Na2Sc2USe6 [C2/m, monoclinic] was studied in r2SCAN+rVV10, where its average Bader volume per Na atom equals 9.5 Å3, its average Bader volume per Sc atom equals 10.8 Å3, its average Bader volume per U atom equals 20.4 Å3 and its average Bader volume per Se atom equals 36.6 Å3.

MgCo2B6 [Immm, orthorhombic] was studied in r²SCAN, where its average Bader volume per Mg atom equals 5.4 Å3, its average Bader volume per Co atom equals 9.1 Å3 and its average Bader volume per B atom equals 8.6 Å3.

MgPtSc2O6 [R-3, rhombohedral] was studied in r²SCAN, where its average Bader volume per Mg atom equals 4.6 Å3, its average Bader volume per Pt atom equals 12.6 Å3, its average Bader volume per Sc atom equals 9.0 Å3 and its average Bader volume per O atom equals 13.1 Å3.

Y3Al4Si2 [P-62m] was studied in r²SCAN, where its average Bader volume per Y atom equals 16.1 Å3, its average Bader volume per Al atom equals 17.5 Å3 and its average Bader volume per Si atom equals 30.1 Å3.

SrRu(BO3)2 [R-3, rhombohedral] was studied in r²SCAN, where its average Bader volume per Sr atom equals 16.8 Å3, its average Bader volume per Ru atom equals 10.7 Å3, its average Bader volume per B atom equals 1.6 Å3 and its average Bader volume per O atom equals 14.0 Å3.

Within r²SCAN, Ba2IrPtZn6 [Fm-3m, cubic] is found to have an average Bader volume per Ba atom of 28.0 Å3, an average Bader volume per Ir atom of 26.8 Å3, an average Bader volume per Pt atom of 27.2 Å3 and an average Bader volume per Zn atom of 20.4 Å3.

YIn5I8 [C2] was studied in r2SCAN+rVV10, where its average Bader volume per Y atom equals 16.9 Å3, its average Bader volume per In atom equals 31.6 Å3 and its average Bader volume per I atom equals 46.4 Å3.

NaAgTeSe3 [P21/m, monoclinic] was studied in r2SCAN+rVV10, where its average Bader volume per Na atom equals 9.4 Å3, its average Bader volume per Ag atom equals 22.0 Å3, its average Bader volume per Te atom equals 22.7 Å3 and its average Bader volume per Se atom equals 34.0 Å3.

Within r²SCAN, Ce2AcCuN4 [Cmcm, orthorhombic] is found to have an average Bader volume per Ce atom of 16.4 Å3, an average Bader volume per Cu atom of 11.2 Å3, an average Bader volume per Ac atom of 22.4 Å3 and an average Bader volume per N atom of 14.3 Å3.

Within r²SCAN, Hf3Ni2Zn [P4/mmm, tetragonal] is found to have an average Bader volume per Hf atom of 14.9 Å3, an average Bader volume per Ni atom of 17.6 Å3 and an average Bader volume per Zn atom of 18.6 Å3.

Hf5VN6 [C2/m] was studied in r²SCAN, where its average Bader volume per Hf atom equals 10.9 Å3, its average Bader volume per V atom equals 9.3 Å3 and its average Bader volume per N atom equals 12.0 Å3.

Within r²SCAN, Ca5Au2 [C2/c, monoclinic] is found to have an average Bader volume per Ca atom of 19.9 Å3 and an average Bader volume per Au atom of 61.2 Å3.

Ti6NbRh5 [Immm] was studied in r²SCAN, where its average Bader volume per Ti atom equals 9.8 Å3, its average Bader volume per Nb atom equals 18.3 Å3 and its average Bader volume per Rh atom equals 20.5 Å3.

Within r2SCAN+rVV10, CaSn2P2 [P63/mmc] is found to have an average Bader volume per Ca atom of 13.7 Å3, an average Bader volume per Sn atom of 35.5 Å3 and an average Bader volume per P atom of 29.1 Å3.

Within r²SCAN, Na8PbO6 [R-3, rhombohedral] is found to have an average Bader volume per Na atom of 8.6 Å3, an average Bader volume per Pb atom of 15.2 Å3 and an average Bader volume per O atom of 18.9 Å3.

C12H10ClFN2O2 [P-1] was studied in r2SCAN+rVV10, where its average Bader volume per C atom equals 9.6 Å3, its average Bader volume per H atom equals 5.1 Å3, its average Bader volume per O atom equals 18.0 Å3, its average Bader volume per N atom equals 14.2 Å3, its average Bader volume per Cl atom equals 30.3 Å3 and its average Bader volume per F atom equals 16.4 Å3.

LaMgPd2Al [P4/nmm] was studied in r²SCAN, where its average Bader volume per La atom equals 23.2 Å3, its average Bader volume per Mg atom equals 7.9 Å3, its average Bader volume per Pd atom equals 31.6 Å3 and its average Bader volume per Al atom equals 9.5 Å3.

Within r²SCAN, CrRh4Pt [Pmmm, orthorhombic] is found to have an average Bader volume per Cr atom of 9.9 Å3, an average Bader volume per Rh atom of 14.4 Å3 and an average Bader volume per Pt atom of 15.8 Å3.

Ti2CoRh [Fm-3m, cubic] was studied in r²SCAN, where its average Bader volume per Ti atom equals 9.7 Å3, its average Bader volume per Co atom equals 15.7 Å3 and its average Bader volume per Rh atom equals 21.5 Å3.

BiMg2O2(PO4) [Cmcm, orthorhombic] was studied in r²SCAN, where its average Bader volume per Bi atom equals 20.2 Å3, its average Bader volume per Mg atom equals 4.9 Å3, its average Bader volume per P atom equals 2.7 Å3 and its average Bader volume per O atom equals 15.0 Å3.

Cs6ReP4 [P63mc, hexagonal] was studied in r2SCAN+rVV10, where its average Bader volume per Cs atom equals 42.3 Å3, its average Bader volume per Re atom equals 19.5 Å3 and its average Bader volume per P atom equals 37.4 Å3.

V3AlB4 [Pmmm, orthorhombic] was studied in r²SCAN, where its average Bader volume per V atom equals 9.3 Å3, its average Bader volume per Al atom equals 9.9 Å3 and its average Bader volume per B atom equals 9.0 Å3.

Within r2SCAN+rVV10, RbBiBe2Cl8 [R-3, rhombohedral] is found to have an average Bader volume per Rb atom of 27.9 Å3, an average Bader volume per Bi atom of 20.3 Å3, an average Bader volume per Be atom of 1.8 Å3 and an average Bader volume per Cl atom of 30.4 Å3.

Within r2SCAN+rVV10, Ta2MoS6 [Cm, monoclinic] is found to have an average Bader volume per Ta atom of 12.3 Å3, an average Bader volume per Mo atom of 13.1 Å3 and an average Bader volume per S atom of 22.2 Å3.

Within r2SCAN+rVV10, Cs2ZnTe2 [Ibam, orthorhombic] is found to have an average Bader volume per Cs atom of 42.0 Å3, an average Bader volume per Zn atom of 16.0 Å3 and an average Bader volume per Te atom of 53.2 Å3.

Within r²SCAN, SrPdCuGa [R3m, rhombohedral] is found to have an average Bader volume per Sr atom of 21.1 Å3, an average Bader volume per Pd atom of 25.4 Å3, an average Bader volume per Cu atom of 19.4 Å3 and an average Bader volume per Ga atom of 20.6 Å3.

MgPt2Zn6 [C2/m] was studied in r²SCAN, where its average Bader volume per Mg atom equals 5.2 Å3, its average Bader volume per Pt atom equals 22.5 Å3 and its average Bader volume per Zn atom equals 13.1 Å3.

ZrSi2 [Cmmm, orthorhombic] was studied in r²SCAN, where its average Bader volume per Zr atom equals 13.9 Å3 and its average Bader volume per Si atom equals 18.5 Å3.

Within r²SCAN, TaSb3O8 [Pc, monoclinic] is found to have an average Bader volume per Ta atom of 9.0 Å3, an average Bader volume per Sb atom of 15.1 Å3 and an average Bader volume per O atom of 13.2 Å3.

Within r2SCAN+rVV10, RbTlSiTeSe2 [C2/m, monoclinic] is found to have an average Bader volume per Rb atom of 29.4 Å3, an average Bader volume per Tl atom of 33.4 Å3, an average Bader volume per Si atom of 11.4 Å3, an average Bader volume per Te atom of 42.5 Å3 and an average Bader volume per Se atom of 40.6 Å3.

IrPt2Ge4 [C2/m] was studied in r²SCAN, where its average Bader volume per Ir atom equals 19.5 Å3, its average Bader volume per Pt atom equals 20.0 Å3 and its average Bader volume per Ge atom equals 14.8 Å3.

Cs2KWF6 [R-3m] was studied in r2SCAN+U, where its average Bader volume per Cs atom equals 37.4 Å3, its average Bader volume per K atom equals 17.6 Å3, its average Bader volume per W atom equals 13.5 Å3 and its average Bader volume per F atom equals 16.9 Å3.